Ca₂Ni₅Zn₅ (Cmmm, orthorhombic) by r²SCAN => compression modulus 106 GPa
Tl₂CuF₄ (P2₁/c, monoclinic) by HSE06 => calculated smallest direct gap 2.87 eV
LaPt₂Si (Cmcm, orthorhombic) by PBE => calculated energy band gap 0.00 eV
bismuth vanadate (BiVO₄) (Ama2, orthorhombic) by PBE => calculated smallest direct gap 2.70 eV
LiScMgPt (P4/nmm) by r²SCAN => theoretical density 6.50 g cm⁻³, cohesive energy E_c 3.98 eV/atom, DOS(E_F) 0.80 per eV per atom
Ca12Ni2Sn3 (I4/mmm) by r²SCAN => magnetization M 0.00 μB per atom
ZrTi₂BC₂ (Cmcm, orthorhombic) by r²SCAN => V/N 11.4 Å³ per atom
SrCaRh₄As₄ (P4/mmm, tetragonal) by r²SCAN => V/N 19.2 Å³ per atom
CsBiHgTe3 (Cmcm) by r2SCAN+rVV10 => theoretical density 6.87 g cm⁻³, decomposition energy ΔE_d (compound minus competing phases) -22 meV atom⁻¹, cohesive energy E_c 2.51 eV/atom
CsK₂Ag₃P₂ (R3̄m, rhombohedral) by r²SCAN => formation energy per atom -0.43 eV/atom
Rb₅NaSe₃ (Imm2, orthorhombic) by HSE06 => calculated energy band gap 2.69 eV
Sr₂FeO₄ (P4/nmm, tetragonal) by r2SCAN+U+rVV10 => formation energy per atom -2.37 eV/atom